First-principles data

Calculations on a neutral Al vacancy in Pt2Al (I4/mmm) (27-atom cell, Al-rich) with HSE (remark: doubtful: it includes the strain energy of another functional's geometry) yield an energy of formation of 3.02 eV. With r²SCAN, we obtain for the holmium boride HoB12 (Fm-3m) a formation energy of -0.28 eV atom⁻¹. With DFT-LDA, we obtain for a Ge_{Sb} center (8-fold site) in copper zirconium antimonide CuZr2Sb3 (P-4m2) (1/12 substitution) an electronic density of states near the Fermi level (within about 0.4 eV) of 0.559 states/eV per atom. With DFT-LDA, we obtain for Pb5SnSe4S2 (P2/m) (remark: doubtful: it includes the strain energy of another functional's geometry) a mixing enthalpy with respect to P2/m Pb5SnS6 and P2/m Pb5SnSe6 of 9.277 meV per atom. Calculations on the (110) surface of MnFe2Pt2Ni (P4/mmm) (7.6 Å film) with r²SCAN (remark: not the ground state) yield an electronic density of states near the Fermi level (within about 0.2 eV) of 0.690 states/eV per atom, a spin polarization near the Fermi level of -48.00 % and a largest on-site spin moment of 4.300 μ_B. Calculations on a neutral Mg vacancy in Mg2YAg (Cmcm) (32-atom cell) with DFT-LDA yield an electronic density of states near the Fermi level (within about 0.4 eV) of 0.657 states/eV per atom. With HSE, we obtain for the Pt-Ni-Al compound PtNi3Al4 (I4/mmm) a calculated band gap of 0.00 eV. With GAM, we obtain for a (010)-cut slab of Ni3AsS (≈13-Å-thick layer with the outermost S substituted by O, indices in the ordered crystal's lattice basis) an electronic density of states near the Fermi level (within about 0.2 eV) of 0.868 states/eV per atom. Calculations on a Hf_{Ru}^{0} center in hafnium ruthenium germanide Hf2RuGe2 (P4/mbm) (30-atom cell, chemical potentials of the pure elements) with mBEEF (remark: doubtful: it includes the strain energy of another functional's geometry) yield an energy of formation of 1.83 eV. With HISS, we obtain for Zn3S2Te (P3m1) a calculated smallest valence-to-conduction band gap at the same k-point of 1.570 eV. With GGA-PBEsol, we obtain for the Hf-Ti-Zr-Pd compound HfTiZr6Pd4 (I4mm) a bulk modulus B_0 of 139 GPa. Calculations on a freestanding sheet of magnesium gallium sulfide Mg2Ga2S5 (P-3m1) (2-layer-thick film) with rVV10 yield an energy of cleavage of 0.33 J m⁻². With HSE, we obtain for a (11-20) slab of magnesium yttrium aluminum germanide MgYAlGe2 (P3m1) (film 8.5 angstroms in thickness) an EA of 3.52 eV. With r²SCAN+rVV10, we obtain for a Bi_{Te} center (site 1 of 4) in niobium tungsten molybdenum telluride NbWMo2Te8 (P-6m2) (1/32 substitution) a lattice parameter a of 3.585 Å, a c-axis length of 27.96 Å, a mean distance between the dopant and its 3 nearest neighbours of 2.844 Å and a relative change in volume per atom of -0.537 %. With r²SCAN+SOC, we obtain for Ta2WGe3Si3 (C2) an electronic density of states near the Fermi level (within about 0.4 eV) of 0.274 states/eV per atom. With GGA-PBEsol, we obtain for Ge6SSe3Te2 (P3m1) a calculated widest band gap in the vicinity of the Fermi level of 0.360 eV and a calculated energy of the lowest unoccupied state relative to the highest occupied state of 0.360 eV. Calculations on a (010) slab of Ti-W-Cu-Al compound Ti2WCu4Al (P21/m) (film 8.3 angstroms in thickness) with HSE yield a calculated band gap of 0.00 eV. With HSE, we obtain for a (001)-cut slab of rhenium telluride ReTe2 (thickness of about 13 Å, with substitution of the outermost Te by Se) a calculated band gap of 0.00 eV. Calculations on the Ti-Ir-Zn compound Ti5Ir6Zn (Immm) with r²SCAN yield a lattice parameter a of 4.148 Å, a b-axis lattice constant of 6.816 Å, a c-axis length of 12.42 Å, a mass per unit volume of 13.79 g/cm3, a mean nearest-neighbour (NN) spacing of 2.663 Å and a shortest interatomic distance of 2.643 Å. With GW (G0W0@r²SCAN), we obtain for HgTeSe2 (C2/m) a calculated band gap of 1.01 eV. Calculations on a (110) slab of Cr-Rh compound CrRh (P4/mmm) (film 11.1 angstroms in thickness) with GGA-PBEsol (remark: doubtful: the reference from which the result counts may be unsound) yield a γ_surf of 2.90 J m⁻². Calculations on the (100) surface of YRu2Ge2 (I4/mmm) (4.2 Å film) with GGA-PBEsol yield a work function Φ of 4.47 eV. Calculations on a (010)-oriented Hf2N2O surface (P21/m) (film 3.4 angstroms in thickness) with DFT-LDA yield an ionization potential (IP) of 5.22 eV. With HSE, we obtain for an Ag_{Rh} center (next to 6 Al and 3 U) in U-Rh-Al compound URhAl (P-62m) (1/9 substitution) an electronic density of states near the Fermi level (within about 0.4 eV) of 0.476 states/eV per atom, a spin polarization near the Fermi level of 5.73 %, a total magnetization of the cell of 20.07 μ_B and a largest on-site spin moment of 1.987 μ_B.